Calculated properties

r2SCAN gives La_Ga in indium gallium zinc oxide (space group No. 160) (ordered structure, neutral charge state) an on-site force constant of La (softest direction) of 17.7 eV/Å², an on-site force constant of La (intermediate direction) of 18.5 eV/Å² and an on-site force constant of La (stiffest direction) of 18.5 eV/Å².
HSE06+D3(BJ)//r2SCAN+rVV10 predicts that a 6-atom Sn cluster on α-cristobalite SiO2(101) with 4.9 F per nm² (unreacted with the surface) (remark: the same calculation in r2SCAN+rVV10 missed its lab check; the flat form isn't level) has an energy of the heaped or upright form less the flat-lying form of -1.49 eV.
scalar-relativistic r2SCAN predicts that a pair of neutral Mo and Hf atoms in vacuum (molybdenum projectile, hafnium target at rest, energies in the laboratory system, classical scattering by the repulsive branch of the lowest state identified) (remark: not checked against measurements) has a nuclear stopping cross section (at 154 eV) of 324 eV Å², a nuclear stopping cross section (at 461 eV) of 658 eV Å², a nuclear stopping cross section (at 1538 eV) of 1300 eV Å² and a nuclear stopping cross section (at 4613 eV) of 2200 eV Å².
LDA on r2SCAN geometries gives the γ-line for a rigid shift of 1/3[-12-10] on the (10-10) plane of gallium arsenide (space group No. 186) (narrowly spaced planes, interplanar spacing 1.15 Å) (remark: not checked against measurements) a unstable stacking fault energy (also relaxed sideways) of 1683 mJ/m².
r2SCAN on r2SCAN+rVV10 geometries gives 2H-WS2 (P63/mmc) with As on 2.08% of the S sites (7.7×10²⁰ cm⁻³) (bulk layered crystal, periodic array of neutral dopants, at the undoped r2SCAN+rVV10 lattice, no spin-orbit coupling) (remark: not checked against measurements) a dopant scattering potential for holes (rms matrix element times cell volume, between states 0.66 Å⁻¹ apart and 0.67 eV from the band edge) of 44 eV Å³.
PBEsol + Boltzmann transport with a constant relaxation time gives Pd4Sc5Si6 (space group No. 71) (r2SCAN-relaxed structure, a < b < c) (remark: the same calculation in r2SCAN missed its lab check on Hall coefficients for a constant mean free path; so anisotropic that a polycrystal's value can lie far from the mean) an ordinary weak-field Hall coefficient at 295 K (negative if electron-like) (field along a) of -9.00 ×10⁻¹⁰ m³/C, an ordinary weak-field Hall coefficient at 295 K (negative if electron-like) (field along b) of 12.1 ×10⁻¹⁰ m³/C, an ordinary weak-field Hall coefficient at 295 K (negative if electron-like) (field along c) of 17.7 ×10⁻¹⁰ m³/C and an ordinary weak-field Hall coefficient at 295 K (negative if electron-like) (averaged over directions) of 6.91 ×10⁻¹⁰ m³/C.
HSE06 predicts that S_As in cubic boron arsenide (space group No. 216) (chemical potentials referenced to the elemental phases) (remark: not checked against measurements) has a formation energy with Fermi level in mid gap of 1.14 eV, a most stable charge with Fermi level in mid gap of 1 e, a formation energy with Fermi level at valence band top (charge +1) of 0.22 eV and a formation energy with Fermi level at valence band top (charge 0) of 1.94 eV.
r2SCAN+rVV10 gives polar o-HfO2 co-doped on the cation sublattice with Gd (3.12%) and Nb (3.12%) (σ = 0, single SQS configuration, Hf30GdNbO64) a mean static permittivity (at fixed strain) of 21.6, a static permittivity along the long axis a (at fixed strain) of 19.3, a static permittivity along b (at fixed strain) of 23.5 and a static permittivity along the polar axis c (at fixed strain) of 22.1.